{"compound": "ScZrRuCo", "space_group": "F-43m", "system": "Ni substituting for Co, 1 in 8", "method": "BEEF-vdW", "density of states within about 0.4 eV of the Fermi level [states/eV per atom]": 0.506, "spin polarisation near the Fermi level [%]": 19.20, "net spin moment of the cell [μB]": 2.854, "largest spin moment on one atom [μB]": 0.683}
{"compound": "Sr2Ni3", "space_group": "P-3m1", "system": "(10-10) surface plane, t_film = 7.0 Å", "method": "GGA-PBEsol", "surface energy [J/m²]": 1.2}
{"compound": "orthorhombic AgCNS", "space_group": "Pnnm", "system": "vanadium incorporated on the Ag sublattice, 1-in-8 replacement", "method": "HSE06 hybrid DFT", "remark": "doubtful: it includes the strain energy of another functional's geometry", "substitution energy [eV]": -0.3}
{"compound": "ordered PbS0.75Se0.25", "space_group": "P21/m", "system": "(010) surface plane, t_film = 6.3 Å", "method": "HISS+SOC", "calculated band gap [eV]": 1.1}
{"compound": "TaCu3Zn2", "space_group": "P4/mmm", "system": "Sn_{Ta}, 1-in-4 replacement", "method": "vdW-DF3-opt2", "density of states within about 0.4 eV of the Fermi level [states/eV per atom]": 0.367}
{"compound": "BaCu2O2", "space_group": "I41/amd", "system": "Ni_{Cu}, 1-in-12 replacement", "method": "r2SCAN meta-GGA", "net spin moment of the cell [μB]": 1, "largest spin moment on one atom [μB]": 0.888}
{"compound": "VMo8", "space_group": "I4/mmm", "system": "(100) surface plane, t_film = 9.3 Å", "method": "r2SCAN meta-GGA", "density of states within about 0.2 eV of the Fermi level [states/eV per atom]": 0.842}
{"compound": "Sc2CrH6", "space_group": "Fm-3m", "system": "(111) surface plane, t_film = 3.7 Å", "method": "HSE06 hybrid DFT", "calculated band gap [eV]": 1.5}
{"compound": "K2TlVSe4", "space_group": "I-42m", "system": "(001) surface plane, t_film = 15.3 Å", "method": "GGA-PBEsol", "surface energy [J/m²]": 0.2}
{"compound": "FeGa3", "space_group": "P42/mnm", "system": "Zr_{Ga} (2-fold site), 1-in-24 replacement", "method": "r2SCAN meta-GGA", "remark": "doubtful", "lattice constant a [Å]": 6.317, "lattice constant c [Å]": 6.297, "mean distance from the doped site to its 2 nearest neighbours [Å]": 2.569, "change in volume per atom [%]": 1.095}
{"compound": "FeCo2Ni5", "space_group": "Cmmm", "method": "PET-OMat-S (machine-learned potential)", "bulk modulus [GPa]": 184}
{"compound": "LaSc2Ga4", "space_group": "Immm", "method": "WC", "calculated band gap [eV]": 0.0}
{"compound": "AgCuAl2Te4", "space_group": "I-42m", "system": "(100) surface plane, t_film = 9.1 Å", "method": "MACE-MPA-0 (machine-learned potential)", "surface energy [J/m²]": 0.6}
{"compound": "Ti4N5", "space_group": "I4/m", "system": "(100) surface, 13.2 Å film", "method": "BEEF-vdW", "work function [eV]": 3.7}
{"compound": "LiSnBr3", "space_group": "R3c", "method": "HISS", "calculated band gap [eV]": 3.7}
{"compound": "Au8Ag3", "space_group": "C2/m", "system": "(100) surface plane, t_film = 4.4 Å", "method": "HSE06 hybrid DFT", "remark": "doubtful", "work function [eV]": 5.0}
{"compound": "HfZrSbAs", "space_group": "P-3m1", "system": "(11-20) surface, 7.7 Å film", "method": "r2SCAN meta-GGA", "work function [eV]": 4.1}
{"compound": "YAuBi2", "system": "thin (101)-oriented layer, film thickness ca. 8 Å, Miller indices {112} in the underlying tetragonal lattice, Sb substitution at the outermost Bi positions", "method": "r2SCAN meta-GGA", "work function [eV]": 4.3}
{"compound": "Hf3PtSe8", "space_group": "C2/m", "system": "neutral V_{Se} (site 3 of 4), 36-atom supercell", "method": "SOGGA", "remark": "doubtful", "net spin moment of the cell [μB]": 0.194, "largest spin moment on one atom [μB]": 0.049}
{"compound": "Ta2Ru", "space_group": "I4/mmm", "system": "(001) surface plane, t_film = 14.5 Å", "method": "HISS+SOC", "density of states within about 0.2 eV of the Fermi level [states/eV per atom]": 0.696}
{"compound": "Rb2KRhCl6", "space_group": "P-3m1", "method": "HSE06 hybrid DFT", "calculated smallest direct gap [eV]": 3.637}
{"compound": "MnZn2N3", "space_group": "Cmc21", "system": "(110) surface plane, t_film = 9.4 Å", "method": "GGA-PBEsol", "remark": "not the ground state", "net magnetic moment [μB per atom]": 0.3}
{"compound": "SnCdHg2Se4", "space_group": "I-42m", "method": "SCAN", "remark": "doubtful: it includes the strain energy of another functional's geometry", "formation energy [eV per atom]": -0.3}
{"compound": "1:2 ordered perovskite Ba3MgTa2O9", "system": "Nb_{Ta}, 1-in-6 replacement", "method": "HSE06 hybrid DFT", "calculated widest gap near the Fermi level [eV]": 4.713, "calculated gap between filled and empty levels [eV]": 4.713}